Formula & Space group & System & Method & Remark & Result \\
\hline
stannite copper zinc silicon selenide & - & neutral Zn_Si center, 32-atom supercell & PBEsol & doubtful & net spin moment of the cell 0.477 μB; largest spin moment on one atom 0.026 μB \\
AuCuGa₂O₄ & P6̄m2 & Ni_Cu center, 1 out of 4 & r2SCAN & - & net spin moment of the cell 1 μB; largest spin moment on one atom 0.703 μB \\
Mg2GeSiO6 & P21/c & neutral Si vacancy, 40-atom cell & r2SCAN & - & net spin moment of the cell 4 μB; largest spin moment on one atom 0.558 μB \\
Na2SiTeO6 & R3 & Ta substituting for Te, 1 in 4 & LDA+U & - & net spin moment of the cell 0.999 μB; largest spin moment on one atom 0.115 μB \\
germanium nitride & I4₁/amd & Ru_Ge center (6-fold site), 1 out of 12 & LDA & - & net spin moment of the cell 1.999 μB; largest spin moment on one atom 1.294 μB \\
strontium stannate & Imma & P_O center (4-fold site), 2.78% P doping & mBEEF & - & net spin moment of the cell 1 μB; largest spin moment on one atom 0.361 μB \\
TiPtSTe3 & P3m1 & P substituting for S, 1 in 4 & HSE06+D3(BJ) & - & net spin moment of the cell 0.001 μB; largest spin moment on one atom 0.001 μB \\
In₃Te₄ & R3̄m & Gd_In center (site 1 of 2), 1 out of 12 & HSE06+D3(BJ) & - & net spin moment of the cell 7.142 μB; largest spin moment on one atom 7.091 μB \\
O1-NiO2 & P-3m1 & Zn substituting for Ni, 5.56% Zn & rVV10 & - & net spin moment of the cell 2 μB; largest spin moment on one atom 0.236 μB \\
RuAl₂ & I4/mmm & Ta_Ru center, 1 out of 9 & r2SCAN & doubtful: the moment doesn't fit the electron count, so bands are partly filled on this k-mesh & net spin moment of the cell 2.704 μB; largest spin moment on one atom 0.994 μB \\
ordered AlP₀.₆Sb₀.₄ & Imm2 & neutral Al_P center (site 2 of 2), 50-atom supercell & mBEEF & doubtful: the moment doesn't fit the electron count, so bands are partly filled on this k-mesh & net spin moment of the cell 1.246 μB; largest spin moment on one atom 0.092 μB \\
Co4Ni2Cu & P3m1 & Ru substituting for Co (site 6 of 8), 12.5% Ru & HISS & doubtful & net spin moment of the cell 17.88 μB \\
CsScS₂ & R3̄m & Ti_Sc center, 1 out of 7 & PBEsol & - & net spin moment of the cell 0.944 μB; largest spin moment on one atom 0.562 μB \\
nickel aluminate & I4₁/amd & substitutional vanadium impurity at the aluminum site, 1 out of 8 & HISS & - & net spin moment of the cell 10 μB; largest spin moment on one atom 1.764 μB \\
TiTaMoRh & F4̄3m & Fe_Mo center, 1 out of 8 & r2SCAN & doubtful & net spin moment of the cell 1.963 μB; largest spin moment on one atom 2.168 μB \\
ZnHfN₂ & I4̄2d & neutral Hf_Zn center, 32-atom supercell & r2SCAN+rVV10 & doubtful: the moment doesn't fit the electron count, so bands are partly filled on this k-mesh & net spin moment of the cell 1.763 μB; largest spin moment on one atom 0.129 μB \\
cesium fluorosilicate & Fm3̄m & Ga_Si center, 1 out of 4 & PBEsol & - & net spin moment of the cell 0.999 μB; largest spin moment on one atom 0.091 μB \\
barium zincate & Cmcm & neutral V_Ba center, 32-atom supercell & PBEsol & doubtful & net spin moment of the cell 0.328 μB; largest spin moment on one atom 0.055 μB \\
Cs₂LiCrI₆ & P3̄m1 & Te_I center, 1 out of 18 & r2SCAN & - & net spin moment of the cell 10 μB; largest spin moment on one atom 3.200 μB \\
tin disulfide & - & Sb_S center in a sheet, 1 out of 24 & r2SCAN & - & net spin moment of the cell 1 μB; largest spin moment on one atom 0.229 μB \\
Sr₂ZnO₂I₂ & C2/m & Se_I center, 1 out of 12 & r2SCAN+D3(BJ)-ATM & - & net spin moment of the cell 1 μB; largest spin moment on one atom 0.500 μB \\
K₂BaMgP₂O₈ & P3̄m1 & Sn_P center, 1 out of 6 & PBEsol & - & net spin moment of the cell 1 μB; largest spin moment on one atom 0.442 μB \\
Ba₂ZrTiO₆ & Fm3̄m & neutral Fᵢ center, 30-atom supercell & r2SCAN+D3(BJ)-ATM & - & net spin moment of the cell 1 μB; largest spin moment on one atom 0.564 μB \\
two-layer pseudowollastonite (calcium metasilicate) & - & Fe_Si center (site 1 of 2), 1 out of 6 & TM & - & net spin moment of the cell 3.998 μB; largest spin moment on one atom 2.973 μB \\